According to HSE06 hybrid DFT, Ir incorporated on the Zr sublattice (IrZr) in monoclinic zirconium(IV) oxide (net spin 1 μB at charge -4 and 0 μB at charge -5) (remark: it has rearranged away from the named sites; one charge is never the lowest (negative U); the host also self-traps holes; such energies were too low in their lab check) has a vertical emission energy if radiative (hole capture at charge -5) of 3.33 eV.
According to HSE06 hybrid DFT, Co on Ga's site in beta-Ga2O3 (C2/m) (on the Ga site with 6 O neighbours at a mean 2.00 Å, net spin 2 μB at charge 0 and 3 μB at charge -1, in a metastable form at charge 0) (remark: a lower electronic state was found; the host also self-traps holes; such energies were too low in their lab check) has a vertical emission energy if radiative (hole capture at charge -1) of 1.02 eV and a vertical photoionization energy (hole release from charge 0) of 3.40 eV.
At the HSE06 hybrid DFT level, Au incorporated on the Ti sublattice (AuTi) in rutile titanium(IV) oxide (net spin 1 μB at charge 0 and 0 μB at charge -1, in a metastable form at charge 0 and -1) (remark: one charge is never the lowest (negative U); depends on the cell's size; a lower state was found; such energies were too low in their lab check) shows a vertical emission energy if radiative (electron capture at charge 0) of 0.90 eV and a vertical photoionization energy (electron release from charge -1) of 2.66 eV.
According to r2SCAN meta-GGA, Fe incorporated on the La sublattice (FeLa) in hexagonal lanthanum sesquioxide (net spin 6 μB at charge +3 and 7 μB at charge +2, in a metastable form at charge +3) (remark: the same atoms are lower as another defect; may be a broken-symmetry spin state; the spin is unsure; a lower electronic state was found; such energies were too low in their lab check) has a vertical emission energy if radiative (electron capture at charge +3) of 2.78 eV.
According to HSE06 hybrid DFT, N incorporated on the S sublattice (NS) in zinc-blende ZnS (No. 216) (net spin 1 μB at charge +2 and 0 μB at charge +1) (remark: it has rearranged away from the named sites; such energies were too low in their lab check) has a vertical emission energy if radiative (electron capture at charge +2) of 2.28 eV and a vertical photoionization energy (hole release from charge +2) of 1.10 eV.
According to DD-r²SCAN, C incorporated on the Si sublattice paired with an O-site vacancy (CSi–VO) in alpha-quartz silicon(IV) oxide (net spin 1 μB at charge +1 and 0 μB at charge 0, in a metastable form at charge 0) (remark: one charge is never the lowest (negative U); such values missed their lab check) has a vertical emission energy if radiative (electron capture at charge +1) of 2.29 eV, a vertical photoionization energy (electron release from charge 0) of 9.33 eV, a vertical emission energy if radiative (hole capture at charge 0) of 1.25 eV and a vertical photoionization energy (hole release from charge +1) of 8.29 eV.
At the HSE06 hybrid DFT level, Si on Hf's site in HfZrO4 (Pc) (net spin 1 μB at charge -1 and 0 μB at charge -2) (remark: the host also self-traps holes; such energies were too low in their lab check) shows a vertical emission energy if radiative (hole capture at charge -2) of 3.62 eV.
At the DD-r²SCAN level, vanadium (V, which isn't a vacancy) on Y's site in cubic Y2O3 (Ia-3) (on the Y site with 6 O neighbours at a mean 2.28 Å, net spin 2 μB at charge 0 and 3 μB at charge -1) (remark: such values missed their lab check) shows a vertical emission energy if radiative (electron capture at charge 0) of 0.83 eV and a vertical photoionization energy (electron release from charge -1) of 3.55 eV.
According to r2SCAN meta-GGA, Mn incorporated on the Ga sublattice paired with S incorporated on the N sublattice (MnGa–SN) in gallium mononitride (net spin 3 μB at charge +2 and 4 μB at charge +1) (remark: the pair isn't bound at some charges; such energies were too low in their lab check) has a vertical emission energy if radiative (electron capture at charge +2) of 1.56 eV and a vertical photoionization energy (hole release from charge +2) of 0.81 eV.
According to DD-r²SCAN, Pt incorporated on the Ga sublattice (PtGa) in gallium monophosphide (net spin 2 μB at charge +1 and 3 μB at charge 0) (remark: the spin is unsure; such values missed their lab check) has a vertical emission energy if radiative (electron capture at charge +1) of 1.89 eV, a vertical photoionization energy (electron release from charge 0) of 2.13 eV, a vertical emission energy if radiative (hole capture at charge 0) of 0.22 eV and a vertical photoionization energy (hole release from charge +1) of 0.46 eV.
At the DD-r²SCAN level, W incorporated on the In sublattice paired with the O self-interstitial (W_In–O_i) in indium gallium zinc oxide (No. 10) (with its cations ordered, on the In site with 6 O neighbours at a mean 2.19 Å, net spin 1 μB at charge +2 and 0 μB at charge +1, in a metastable form at charge +1) (remark: one charge is never the lowest (negative U); such values missed their lab check) shows a vertical emission energy if radiative (electron capture at charge +2) of 0.84 eV, a vertical photoionization energy (electron release from charge +1) of 3.77 eV, a vertical emission energy if radiative (hole capture at charge +1) of 0.31 eV and a vertical photoionization energy (hole release from charge +2) of 3.24 eV.
According to HSE06 hybrid DFT, a vacancy of Cd in zinc-blende CdTe (F-43m) (net spin 1 μB at charge -1 and 0 μB at charge -2) (remark: one charge is never the lowest (negative U); such energies were too low in their lab check) has a vertical emission energy if radiative (electron capture at charge -1) of 0.81 eV and a vertical photoionization energy (hole release from charge -1) of 0.70 eV.